First-principles data

Task: estimate the HSE06 hybrid DFT result for Zr2NS in P63/mmc (same cell size and shape as Zr2CS).
Answer: density of states within about 0.2 eV of the Fermi level 0.355 states/eV per atom

Task: estimate the DFT (PBEsol) result for LaNiSn in P4/nmm.
Answer: density of states within about 0.2 eV of the Fermi level 0.649 states/eV per atom, shear modulus (Hill average) 15.04 GPa, Young's modulus (Hill average) 42.14 GPa, elastic constant C11 117.6 GPa, elastic constant C12 26.06 GPa and elastic constant C13 65.48 GPa

Task: estimate the HSE06+D3(BJ) result for Hf2ZrSe2Te4 in P3m1 (-0.8% uniaxial deformation along [11-20]).
Answer: density of states within about 0.2 eV of the Fermi level 0.140 states/eV per atom, energy relative to the unstrained cell 0.542 meV/atom and uniaxial stress, positive in tension -0.653 GPa

Q: What does rVV10 give for 2Ha-tantalum(IV) selenide (sheared by +2.25% between the [1-100] and [0001] axes)?
A: The density of states within about 0.2 eV of the Fermi level is 0.866 states/eV per atom, the energy relative to the unstrained cell is 0.256 meV/atom and the shear stress is 0.158 GPa.

Task: estimate the r2SCAN meta-GGA result for MoNbAl6 in C2/m.
Answer: density of states within about 0.2 eV of the Fermi level 0.167 states/eV per atom, spin polarisation near the Fermi level 11.41 % and largest spin moment on one atom 0.525 μB

Task: estimate the HSE06 hybrid DFT result for Ru2RhAl3 in Cmmm (same cell size and shape as Ru2NiAl3).
Answer: density of states within about 0.2 eV of the Fermi level 0.284 states/eV per atom

Task: estimate the DFT (PBEsol) result for Ti3Pt in Pm-3n (at 4.5 GPa).
Answer: density of states within about 0.2 eV of the Fermi level 1.181 states/eV per atom

Task: estimate the r2SCAN-L result for Nb6WPt in I4/mmm.
Answer: density of states within about 0.2 eV of the Fermi level 0.774 states/eV per atom

Q: What does HSE06 hybrid DFT give for BaZnGe in P63/mmc (same cell size and shape as CaZnGe)?
A: The density of states within about 0.2 eV of the Fermi level is 0.063 states/eV per atom.

Q: What does r2SCAN meta-GGA give for OsInOCl4 in C2/m?
A: The density of states within about 0.2 eV of the Fermi level is 0.308 states/eV per atom.

Task: estimate the vdW-DF3-opt2 result for TiNbN in P4/nmm.
Answer: density of states within about 0.2 eV of the Fermi level 0.532 states/eV per atom

Q: What does SCAN+rVV10 give for Y3AgAl5 in P-62m?
A: The density of states within about 0.2 eV of the Fermi level is 0.343 states/eV per atom.